With LAK ΔSCF on r2SCAN geometries, we obtain for an O atom (neighbours In at 2.06 Å (which has 5 O), Zn at 2.07 Å (4 O), In at 2.13 Å (5 O), In at 2.30 Å (6 O); 2.76 Å from the defect) at interstitial H (charge -1; as H on metal; nearest metals Zn at 1.7 Å, Zn at 1.8 Å, In at 2.4 Å, In at 3.2 Å and Ga at 3.2 Å) in amorphous indium gallium zinc oxide with an atomic ratio of In:Ga:Zn = 4:2:3 (remark: not checked against measurements; a learned potential made the glass; usually not the lowest form at this charge; includes a lasting rearrangement of the glass; without the cell's charged background, about 0.2 eV higher per unit of positive charge) a core-electron binding energy shift ΔCEBE of O 1s from the O mean in the defect-free film of -0.40 eV.
Calculations on an O atom (bonded to 2 Al at 1.68 Å with an angle of 119°; 2.0 Å into the amorphous Al2O3 from the interface) in a stack of a-Al₂O₃-coated WSe₂ monolayer with PBEsol ΔSCF on HSE06+D3(BJ) geometries (remark: atoms' shifts narrowly missed their lab check; one small model of the interface) yield an O 1s BE shift (reference: mean peak position inside the amorphous Al₂O₃ film) of -0.67 eV, a ΔEB(O 1s, initial state) relative to the amorphous Al₂O₃ interior mean of -0.56 eV and a total minus initial-state O 1s core-level shift (both relative to the mean line inside the amorphous Al₂O₃) of -0.11 eV.
With LAK ΔSCF on r2SCAN geometries, we obtain for a random atom in non-crystalline Ga-Zn oxide of metal composition Ga:Zn = 2:1 (defect-free) (remark: not checked against measurements; a learned potential made the glass) a XPS binding-energy shift of O 1s from the oxygen average in the defect-free film (highest value among 16 sites) of 0.55 eV, an O 1s binding energy shift scatter (1σ, 16 sites) of 0.40 eV, a ΔBE(O 1s) vs. the defect-free film's O mean, avg. of the 8 sites bonded to 2 Ga + 1 Zn of -0.14 eV, a ΔBE(O 1s) vs. the defect-free film's O mean, avg. of the 3 sites bonded to 1 Ga + 2 Zn of -0.47 eV, a mean shift in Zn 2p core-electron binding energy (ΔCEBE) across 4 sites, measured from the zinc average in the defect-free film of -0.05 eV and a XPS binding-energy shift of Zn 2p from the zinc average in the defect-free film (lowest value among 4 sites) of -0.18 eV.
With r2SCAN ΔSCF, we obtain for an O atom (neighbours Ga at 1.77 Å (which has 4 O), Ga at 1.80 Å (4 O); 2.2 Å from the defect) at an O vacancy (charge +2; the missing O was bonded to 1 In and 2 Ga; nearest metals Ga at 2.0 Å, In at 2.4 Å, Ga at 2.5 Å, Ga at 3.4 Å and Ga at 3.7 Å) in non-crystalline In-Ga oxide of metal composition In:Ga = 1:5 (remark: not checked against measurements; a learned potential made the glass; the structure isn't a minimum in HSE06; includes a lasting rearrangement of the glass; without the cell's charged background, about 0.2 eV higher per unit of positive charge) a core-electron binding energy shift ΔCEBE of O 1s from the O mean in the defect-free film of -0.65 eV.
Calculations on an O atom (neighbours Ga at 1.85 Å (which has 4 O), In at 2.08 Å (5 O), In at 2.09 Å (5 O)) in amorphous InGaZnO₄ with a low mass density of 5.53 g cm⁻³ (defect-free, quenched sample 3) with LAK ΔSCF on r2SCAN geometries (remark: not checked against measurements; a learned potential made the glass) yield a core-electron binding energy shift ΔCEBE of O 1s from the O mean in the defect-free film of 0.04 eV.
Calculations on an added O atom (bonded to 1 Ta at 1.99 Å and 2 Hf at 2.03 to 2.17 Å; 2.2 Å into the amorphous HfO2 from the electrode's outer plane) at interstitial O (2.2 Å into the amorphous HfO2 from the electrode's outer plane) in a stack of amorphous HfO₂ sandwiched between TaN(001) electrodes with 4.8 additional O atoms/nm² with r2SCAN ΔSCF (remark: atoms' shifts narrowly missed their lab check; one small model of the interface; the stack has a lower, rebuilt form; the shift's zero is unsure by a few tenths of an eV) yield an O 1s XPS chemical shift from the mean binding energy 3–5.5 Å from the metal electrode in defect-free amorphous HfO₂ of -0.71 eV.
With r2SCAN ΔSCF, we obtain for oxygen on the carbon site complexed with germanium on the silicon site in 4H-silicon carbide (4H polytype, charge 0, on the Si site with 4 C at 1.89 to 1.90 Å and the C site with 4 Si at 1.89 Å, atom: O with 2 Si at 1.68 Å, part of the defect) (remark: such values missed their lab check) an O 1s core-level binding energy shift relative to substitutional O on the C site in charge state +2 of -2.76 eV, an initial-state contribution to the O 1s core-level shift relative to substitutional O on the C site in charge state +2 of -3.26 eV and a core-hole screening contribution to the O 1s binding-energy shift with respect to substitutional O_C with charge +2 of 0.50 eV.
Calculations on an O atom (bonded to 1 H at 1.00 Å, 1 Zn at 2.11 Å and 2 In at 2.17 to 2.21 Å; bonded to the added H; 7.3 Å into the amorphous In3GaZn2O8 from the interface) at an O vacancy with added 2 H (charge +2; 6.0 Å into the amorphous In3GaZn2O8 from the interface) in a stack of amorphous Al2O3 on amorphous In3GaZn2O8 with PBEsol ΔSCF on HSE06 geometries (remark: atoms' shifts narrowly missed their lab check; one small model of the interface; includes a wider rearrangement of the stack; the passivant doesn't stay bonded at the defect) yield an EB − ⟨EB⟩ for O 1s (average taken inside the amorphous In₃GaZn₂O₈ without the defect) of 1.58 eV, an initial-state contribution to the O 1s core-level shift relative to the mean line position inside defect-free amorphous In₃GaZn₂O₈ of 1.11 eV and a final-state contribution to the O 1s core-level shift relative to the mean line inside defect-free amorphous In₃GaZn₂O₈ of 0.47 eV.
With HSE06 ΔSCF, we obtain for an O atom (bonded to 1 Si at 1.65 Å, 1 Ga at 1.96 Å and 1 Zn at 2.03 Å; 0.5 Å into the amorphous InGaZnO4 from the interface) in a stack of a-SiO₂/a-InGaZnO₄ stack (remark: atoms' shifts narrowly missed their lab check; one small model of the interface) an O 1s BE shift (reference: mean peak position inside the amorphous InGaZnO₄ film) of 1.32 eV.
With r2SCAN ΔSCF on HSE06 geometries, we obtain for an O atom (bonded to 2 Si at 1.57 Å with an angle of 172°; 6.0 Å into the amorphous SiO2 from the interface) in a stack of amorphous Hf0.5Zr0.5O2 on amorphous SiO2 (remark: atoms' shifts narrowly missed their lab check; one small model of the interface; includes this model's interface dipole) an O 1s BE shift (reference: mean peak position inside the amorphous Hf₀.₅Zr₀.₅O₂ film) of 1.82 eV.
Calculations on a random atom in amorphous indium gallium zinc oxide with an atomic ratio of In:Ga:Zn = 2:2:1 (defect-free) with r2SCAN ΔSCF (remark: not checked against measurements; a learned potential made the glass) yield a mean shift in O 1s core-electron binding energy (ΔCEBE) across 64 sites, measured from the oxygen average in the defect-free film of 0.00 eV, a XPS binding-energy shift of O 1s from the oxygen average in the defect-free film (lowest value among 64 sites) of -0.83 eV, a XPS binding-energy shift of O 1s from the oxygen average in the defect-free film (highest value among 64 sites) of 0.91 eV, an O 1s binding energy shift scatter (1σ, 64 sites) of 0.44 eV, a ΔBE(O 1s) vs. the defect-free film's O mean, avg. of the 11 sites bonded to 2 In + 1 Ga of -0.11 eV and a mean O 1s binding energy of the 5 sites bound to 2 In, 1 Ga and 1 Zn minus that of all O atoms in the defect-free film of -0.06 eV.
With PBEsol ΔSCF on HSE06 geometries, we obtain for an O atom (bonded to 1 Al at 1.80 Å and 2 Hf at 2.01 to 2.27 Å; 4.9 Å from the defect's centre; 1.6 Å into the amorphous HfO2 from the interface) at an O vacancy (charge 0; 1.0 Å into the amorphous Al2O3 from the interface) in a stack of a-HfO₂/a-Al₂O₃ stack (remark: atoms' shifts narrowly missed their lab check; one small model of the interface) an EB − ⟨EB⟩ for O 1s (average taken inside the amorphous HfO₂ without the defect) of 0.03 eV, an initial-state contribution to the O 1s core-level shift relative to the mean line position inside defect-free amorphous HfO₂ of -0.19 eV and a final-state contribution to the O 1s core-level shift relative to the mean line inside defect-free amorphous HfO₂ of 0.22 eV.